- SbI3 on HfS2: r2SCAN+rVV10 with HSE06 band edges (remark: this method failed a lab check: barrier for holes) Ev(HfS2) - Ev(SbI3) -0.413 eV
- SnSe2/In2Se3-oct bilayer: r2SCAN+rVV10 with HSE06 band edges (remark: this method failed a lab check: barrier for holes) Ev(In2Se3-oct) - Ev(SnSe2) -0.373 eV
- BiBrTe/CdPSe3 bilayer: r2SCAN+rVV10 with HSE06 band edges (remark: this method failed a lab check: barrier for holes) Ev(CdPSe3) - Ev(BiBrTe) -0.313 eV
- ZrSe3/WTeS bilayer: r2SCAN+rVV10 with HSE06 band edges (remark: this method failed a lab check: barrier for holes) Ev(WTeS) - Ev(ZrSe3) -0.258 eV